Relaxed structures from a DFT study of interstitial O near the interface of SiO2 on Si(111)

They can include metastable forms and reference structures, such as a clean host or a free molecule. Learned potentials proposed many of the starting structures, and made any amorphous part.

A periodic cell (H6O86Si182, charge -1, net moment 1 μB), relaxed in HSE06:
274
Lattice="11.5491 0 0 0 13.3358 0 -0.2515 0.7446 30.4363" pbc="T T T"
Si 7.595 0.281 0.55
Si 9.495 3.596 0.515
Si 5.679 10.391 0.622
Si 11.493 0.293 0.687
Si 0.029 6.862 0.734
Si 3.738 6.897 0.738
Si 1.875 10.297 0.701
Si 9.636 10.318 0.656
Si 3.791 0.432 0.765
Si 1.95 3.483 0.776
Si 7.614 6.837 0.838
Si 5.683 3.619 0.858
Si 7.646 9.182 1.313
Si 11.455 2.528 1.433
Si 3.815 9.17 1.427
Si 9.55 12.54 1.442
Si 7.651 2.483 1.461
Si 9.617 5.783 1.483
Si 11.529 9.137 1.466
Si 1.894 12.534 1.464
Si 5.712 12.569 1.49
Si 1.903 5.732 1.57
Si 5.668 5.833 1.622
Si 3.836 2.528 1.783
Si 7.641 9.178 3.718
Si 7.651 2.499 3.82
Si 11.471 2.512 3.807
Si 9.589 5.809 3.834
Si 3.804 9.168 3.795
Si 11.496 9.152 3.815
Si 1.873 12.512 3.82
Si 5.705 12.522 3.836
Si 9.559 12.515 3.796
Si 1.872 5.793 3.902
Si 5.691 5.846 3.938
Si 3.796 2.506 4.062
Si 9.567 1.391 4.626
Si 7.651 4.723 4.625
Si 1.882 8.05 4.604
Si 5.734 8.094 4.625
Si 9.552 8.057 4.58
Si 3.79 11.39 4.62
Si 7.641 11.386 4.58
Si 11.488 11.392 4.586
Si 1.828 1.382 4.663
Si 5.754 1.381 4.685
Si 11.489 4.705 4.667
Si 3.791 4.74 4.753
Si 7.642 11.384 6.944
Si 11.48 11.393 6.945
Si 1.837 1.38 7.014
Si 5.734 1.381 7.019
Si 9.562 1.393 6.98
Si 7.649 4.734 6.973
Si 11.489 4.717 7.006
Si 1.872 8.054 6.956
Si 5.726 8.082 6.984
Si 9.558 8.059 6.952
Si 3.785 11.39 6.979
Si 3.79 4.734 7.068
Si -0.059 6.953 7.749
Si 1.847 10.273 7.738
Si 9.563 10.281 7.748
Si 3.785 0.279 7.777
Si 7.651 0.26 7.768
Si 11.463 0.264 7.784
Si 1.857 3.606 7.798
Si 5.737 3.615 7.767
Si 9.557 3.618 7.771
Si 3.796 6.969 7.78
Si 7.641 6.954 7.777
Si 5.719 10.299 7.774
Si 3.782 0.284 10.139
Si 7.636 0.267 10.114
Si 11.455 0.27 10.136
Si 1.861 3.612 10.138
Si 5.741 3.618 10.101
Si 9.556 3.63 10.114
Si -0.053 6.95 10.109
Si 3.79 6.954 10.124
Si 7.64 6.955 10.143
Si 1.834 10.263 10.086
Si 5.717 10.297 10.13
Si 9.562 10.289 10.111
Si -0.085 2.509 10.885
Si 3.816 2.532 10.885
Si 7.649 2.489 10.887
Si 1.868 5.834 10.918
Si 5.704 5.827 10.909
Si 9.578 5.852 10.916
Si -0.086 9.158 10.922
Si 3.772 9.183 10.865
Si 7.647 9.187 10.912
Si 1.84 12.477 10.863
Si 5.711 12.515 10.933
Si 9.531 12.499 10.946
Si -0.081 2.514 13.22
Si 7.659 2.493 13.229
Si 3.833 2.561 13.228
Si 3.76 9.179 13.198
Si 1.822 12.46 13.197
Si 1.875 5.829 13.281
Si 5.695 5.814 13.264
Si 9.598 5.857 13.277
Si -0.107 9.146 13.291
Si 7.65 9.19 13.269
Si 5.702 12.526 13.297
Si 9.499 12.514 13.312
Si 1.891 1.389 13.786
Si 5.697 8.069 13.912
Si 7.666 4.72 13.954
Si 1.859 8.059 14.026
Si 3.758 11.386 13.994
Si 11.419 11.38 14.024
Si 5.728 1.438 14.057
Si 9.567 1.419 14.091
Si -0.041 4.709 14.081
Si 3.775 4.745 14.178
Si 9.516 8.051 14.166
Si 7.585 11.383 14.158
Si 1.927 1.349 16.053
Si 5.69 8.067 16.217
Si 7.696 4.7 16.27
Si 3.712 11.38 16.329
Si 5.73 1.466 16.415
Si 0.01 4.696 16.45
Si 1.857 8.069 16.369
Si 11.337 11.373 16.367
Si 9.588 1.453 16.468
Si 3.773 4.752 16.616
Si 9.486 8.002 16.578
Si 7.524 11.367 16.56
Si 0.038 13.632 16.947
Si 3.795 13.616 16.987
Si 7.451 6.848 17.148
Si 1.735 10.31 17.062
Si 1.876 3.392 17.179
Si 5.806 3.715 17.22
Si -0.03 6.938 17.185
Si 3.831 7.085 17.238
Si 5.53 10.19 17.2
Si 7.631 13.661 17.176
Si 9.6 3.712 17.277
Si 9.451 10.246 17.345
H 3.711 13.643 18.461
O 0.472 13.726 18.512
O 1.791 2.756 18.705
O 6.909 6.581 18.69
O 1.596 10.336 18.682
O 7.567 0.504 18.794
O 6.106 4.024 18.814
O 4.09 7.506 18.82
O 5.203 9.906 18.796
O 9.639 3.954 18.907
O 9.449 10.231 18.993
Si 1.253 1.426 19.495
Si 0.176 6.851 19.521
Si 6.526 5.339 19.699
Si 4.514 8.779 19.772
H 1.218 5.872 19.905
O 10.263 6.304 20.026
O 0.602 8.323 20.08
Si 1.597 9.607 20.121
O 2.373 13.82 20.189
Si 9.484 4.883 20.252
Si 8.04 13.435 20.276
O 3.131 9.25 20.45
O 7.89 11.827 20.408
O 9.558 0.512 20.517
O 0.12 1.899 20.517
O 7.901 5.08 20.501
Si 8.854 10.527 20.483
O 5.294 5.679 20.67
O 5.533 8.536 20.989
O 8.001 9.282 21.034
O 1.106 10.683 21.191
O 7.199 0.947 21.328
O 4.647 0.901 21.369
Si 10.766 0.971 21.471
O 10.061 10.796 21.499
Si 3.052 0.951 21.596
O 10.074 4.211 21.563
O 2.386 2.358 21.816
O -0.055 12.951 21.946
Si 6.756 8.881 21.997
Si -0.077 11.343 22.046
O 3.802 4.117 22.226
Si 4.731 5.399 22.193
Si 5.942 0.73 22.301
H 0.72 5.901 22.602
O 10.422 1.919 22.729
Si 10.814 3.509 22.824
O 0.808 3.87 22.759
O 3.871 6.646 22.831
O 1.22 6.71 22.759
O 7.127 7.597 22.887
O 6.035 12.571 22.862
O 2.728 13.382 22.912
O 6.115 5.19 23.019
O 6.448 10.06 23.044
Si 2.453 3.516 23.078
O 5.978 1.776 23.498
O 0.113 10.902 23.569
Si 2.499 6.35 23.71
Si 6.861 6.337 23.862
Si 6.195 11.388 23.916
O 10.22 4.088 24.214
O 2.513 4.827 24.176
Si 2.398 0.791 24.336
O 2.677 2.36 24.27
O 8.28 5.865 24.475
O 7.76 3.34 24.59
O 0.852 13.86 24.713
O 4.843 11.232 24.76
Si 6.503 2.375 24.891
H 9.947 13.286 24.863
Si 8.853 4.435 24.987
O 2.36 7.274 25.049
Si 0.769 10.685 25.016
O 7.393 11.71 24.965
O 5.84 6.655 25.081
O 2.352 10.959 25.059
O 0.554 9.157 25.438
O 3.348 13.38 25.433
O 5.257 3.202 25.53
Si 3.607 11.797 25.608
Si 11.208 13.246 25.602
O 6.973 1.295 25.954
O 0.055 11.722 26.024
Si 1.419 7.988 26.122
O 9.114 4.513 26.595
Si 7.551 11.681 26.58
Si 5.807 6.451 26.668
O 0.306 7.096 26.93
O 8.985 10.967 26.879
O 11.052 0.742 26.966
Si 5.236 3.5 27.111
O 6.384 10.697 27.141
O 5.97 4.955 27.248
O 4.402 6.973 27.237
O 7.033 7.373 27.163
O 3.896 11.535 27.19
O 2.358 8.579 27.318
O 7.496 12.981 27.492
Si 7.254 1.291 27.662
O 8.635 2.188 27.715
O 3.739 3.572 27.722
O 1.663 1.952 27.865
Si 9.394 3.572 27.88
O 6 2.372 27.952
O 10.971 3.21 27.97
O 10.742 9.299 27.979
Si 5.059 10.79 28.025
Si 0.078 1.742 28.057
O 9.459 7.003 28.104
Si 10.925 7.685 28.106
Si 3.654 8.066 28.116
Si 9.432 10.214 28.213
Si 8.002 7.645 28.381
O 4.623 9.3 28.438
Si 2.756 2.782 28.699
O 8.238 9.213 28.683
O 9.076 4.313 29.321
O 7.284 0.977 29.419
O -0.226 1.065 29.502
O 9.631 11.211 29.473
O 5.317 11.497 29.463
O 3.505 1.671 29.638
O 2.006 3.9 29.635
O 0.027 7.41 29.564
O 3.29 7.441 29.565
H 1.609 11.044 29.648
O 7.27 7.094 29.707
H 5.282 4.398 29.822

A periodic cell (H6O85Si182), relaxed in r2SCAN:
273
Lattice="11.5491 0 0 0 13.3358 0 -0.2515 0.7446 30.4363" pbc="T T T"
Si 7.609 0.244 0.616
Si 9.563 3.667 0.576
Si 11.501 0.313 0.692
Si 2.001 3.503 0.73
Si 1.889 10.309 0.725
Si 9.634 10.319 0.695
Si 5.649 10.375 0.705
Si 3.821 0.436 0.764
Si 5.698 3.64 0.824
Si 0.059 6.925 0.768
Si 7.64 6.882 0.833
Si 3.783 6.976 0.782
Si 7.631 9.201 1.337
Si 7.667 2.497 1.389
Si 11.496 2.547 1.414
Si 1.898 12.554 1.441
Si 1.927 5.753 1.517
Si 9.628 5.844 1.499
Si 3.789 9.198 1.537
Si 11.527 9.172 1.498
Si 9.563 12.538 1.451
Si 5.698 12.562 1.517
Si 5.689 5.853 1.593
Si 3.846 2.536 1.755
Si 7.64 9.186 3.745
Si 7.662 2.5 3.78
Si 11.494 2.525 3.799
Si 9.601 5.833 3.849
Si 11.5 9.171 3.846
Si 1.879 12.528 3.813
Si 9.563 12.525 3.812
Si 1.893 5.801 3.87
Si 5.708 5.852 3.921
Si 3.797 9.184 3.879
Si 5.709 12.531 3.866
Si 3.811 2.517 4.043
Si 9.574 1.406 4.604
Si 7.658 4.722 4.603
Si 11.504 4.718 4.649
Si 1.87 8.044 4.622
Si 5.735 8.089 4.64
Si 9.553 8.072 4.598
Si 3.782 11.412 4.645
Si 7.642 11.394 4.592
Si 11.492 11.409 4.593
Si 1.841 1.394 4.654
Si 5.76 1.397 4.675
Si 3.799 4.747 4.733
Si 1.842 1.385 7.011
Si 5.737 1.387 7.014
Si 9.562 1.398 6.968
Si -0.055 4.719 6.997
Si 7.651 4.727 6.961
Si 1.864 8.046 6.974
Si 5.727 8.076 6.998
Si 9.556 8.061 6.969
Si 3.782 11.4 7
Si 7.642 11.387 6.958
Si 11.482 11.399 6.954
Si 3.792 4.736 7.055
Si 1.843 10.271 7.744
Si 3.787 0.287 7.782
Si 7.651 0.265 7.766
Si 11.462 0.271 7.779
Si 1.859 3.61 7.793
Si 5.734 3.617 7.764
Si 9.559 3.618 7.763
Si 7.639 6.944 7.779
Si 11.483 6.946 7.762
Si 3.792 6.963 7.787
Si 5.716 10.297 7.779
Si 9.563 10.283 7.756
Si 3.778 0.28 10.145
Si 7.631 0.263 10.117
Si 11.45 0.265 10.134
Si 1.858 3.607 10.139
Si 5.733 3.612 10.102
Si 9.552 3.621 10.113
Si -0.062 6.937 10.123
Si 3.784 6.944 10.135
Si 7.634 6.939 10.148
Si 1.83 10.253 10.095
Si 5.711 10.289 10.137
Si 9.558 10.28 10.12
Si -0.088 2.501 10.885
Si 3.808 2.525 10.892
Si 7.64 2.485 10.887
Si 1.861 5.825 10.93
Si 5.697 5.815 10.918
Si 9.568 5.838 10.926
Si 11.458 9.146 10.929
Si 3.766 9.171 10.876
Si 7.64 9.172 10.913
Si 1.833 12.47 10.863
Si 5.705 12.507 10.938
Si 9.525 12.492 10.945
Si -0.088 2.497 13.223
Si 3.82 2.542 13.237
Si 7.643 2.481 13.233
Si 3.753 9.162 13.214
Si 1.81 12.445 13.2
Si 1.865 5.815 13.297
Si 5.684 5.795 13.278
Si 9.583 5.835 13.29
Si 11.436 9.127 13.3
Si 7.639 9.166 13.271
Si 5.69 12.51 13.307
Si 9.488 12.496 13.311
Si 1.878 1.37 13.804
Si 5.689 8.046 13.93
Si 7.651 4.702 13.979
Si 1.851 8.044 14.045
Si 3.742 11.371 14.003
Si 11.405 11.361 14.026
Si 5.715 1.422 14.068
Si 9.551 1.403 14.079
Si -0.054 4.689 14.086
Si 3.762 4.721 14.188
Si 9.506 8.031 14.169
Si 7.575 11.357 14.153
Si 1.905 1.316 16.076
Si 5.676 8.03 16.239
Si 7.678 4.677 16.304
Si 3.69 11.359 16.341
Si 5.714 1.441 16.431
Si 1.85 8.051 16.396
Si 11.318 11.341 16.37
Si 9.561 1.424 16.453
Si -0.01 4.665 16.456
Si 3.75 4.71 16.632
Si 9.474 7.978 16.584
Si 7.51 11.322 16.556
Si -0.004 13.599 16.942
Si 3.779 13.592 17.014
Si 1.712 10.294 17.088
Si 1.843 3.359 17.195
Si 5.785 3.688 17.247
Si 7.448 6.829 17.179
Si -0.045 6.91 17.184
Si 5.505 10.162 17.198
Si 7.614 13.612 17.154
Si 9.585 3.671 17.285
Si 3.815 7.035 17.25
Si 9.437 10.212 17.358
H 3.705 13.626 18.489
O 0.364 13.707 18.532
O 1.728 2.734 18.738
O 1.545 10.345 18.716
O 6.941 6.567 18.756
O 5.157 9.877 18.804
O 7.567 13.741 18.788
O 9.639 3.89 18.935
O 6.064 4.016 18.866
O 4.096 7.422 18.854
O 9.436 10.173 19.02
Si 1.167 1.397 19.493
Si 0.153 6.828 19.508
Si 6.571 5.305 19.722
Si 4.465 8.743 19.755
H 1.203 5.864 19.926
O 10.25 6.264 20.05
O 0.541 8.302 20.102
Si 1.549 9.58 20.134
O 2.279 13.772 20.191
Si 9.502 4.83 20.262
Si 8.024 13.325 20.26
O 3.081 9.187 20.448
Si 8.84 10.445 20.506
O 7.834 11.724 20.455
O 9.539 13.729 20.543
O 0.065 1.873 20.561
O 7.916 5.006 20.562
O 5.415 5.647 20.818
O 5.477 8.515 20.993
O 8.005 9.174 21.075
O 1.09 10.631 21.249
O 4.588 0.858 21.302
O 7.178 0.864 21.292
Si 10.728 0.905 21.492
O 10.031 10.747 21.537
Si 2.991 0.895 21.57
O 10.086 4.18 21.596
O 2.353 2.317 21.829
Si 6.694 8.875 21.976
O -0.059 12.911 21.985
Si -0.104 11.301 22.082
Si 5.892 0.81 22.226
Si 4.698 5.313 22.212
O 3.848 3.998 22.287
H 0.747 5.926 22.571
O 10.352 1.853 22.753
Si 10.781 3.431 22.845
O 0.778 3.786 22.849
O 1.299 6.693 22.766
O 3.947 6.558 22.915
O 6.92 7.524 22.891
O 6.434 10.146 22.947
O 2.718 13.326 22.899
O 5.971 2.147 23.143
Si 2.415 3.428 23.113
O 5.938 12.791 23.085
O 6.099 4.912 23.246
O 0.061 10.889 23.62
Si 2.521 6.291 23.765
Si 6.196 11.433 23.904
Si 6.84 6.344 23.953
Si 6.181 3.368 24.116
O 10.159 4.008 24.237
O 2.524 4.757 24.188
Si 2.419 0.717 24.338
O 2.711 2.289 24.288
O 8.287 5.879 24.463
O 7.656 3.401 24.746
O 0.875 13.824 24.737
O 4.913 11.151 24.825
O 7.465 11.688 24.887
H 9.99 13.183 24.857
Si 8.864 4.459 25.046
Si 0.806 10.674 25.024
O 2.39 10.957 24.973
O 5.777 6.554 25.131
O 2.422 7.207 25.096
O 5.091 3.371 25.281
O 0.641 9.136 25.428
O 3.418 13.337 25.408
Si 3.636 11.747 25.608
Si 11.23 13.206 25.63
O 0.143 11.706 26.081
Si 1.52 8.005 26.158
Si 7.652 11.964 26.472
O 9.153 4.588 26.625
Si 5.833 6.343 26.742
O 7.649 13.539 26.832
O 10.998 0.773 26.942
Si 5.213 3.418 26.905
O 9.055 11.295 26.922
O 0.404 7.168 27.005
O 7.118 7.22 27.113
O 6.038 4.797 27.179
O 3.856 11.49 27.195
O 2.541 8.638 27.251
O 6.466 11.269 27.296
O 4.454 6.825 27.384
O 6.023 2.148 27.458
O 3.775 3.426 27.608
Si 7.357 1.366 27.914
O 1.667 1.889 27.874
O 8.574 2.401 27.924
O 11.01 3.231 27.939
O 10.731 9.412 27.888
Si 9.477 3.726 27.964
Si 5.1 10.873 28.026
Si 0.073 1.735 28.059
O 9.52 7.095 28.093
Si 10.971 7.81 28.119
Si 3.822 8.13 28.086
O 4.966 9.265 28.086
Si 9.42 10.327 28.156
Si 8.039 7.702 28.322
O 8.174 9.307 28.387
Si 2.792 2.724 28.678
O 7.2 0.781 29.413
O 9.216 4.517 29.353
O 11.249 1.072 29.484
O 9.569 11.215 29.491
O 5.133 11.415 29.538
O 3.591 1.643 29.602
O 2.079 3.891 29.573
O 0.059 7.588 29.578
O 3.407 7.736 29.581
O 7.302 7.226 29.664
H 1.655 11.002 29.67
H 5.277 4.405 29.78
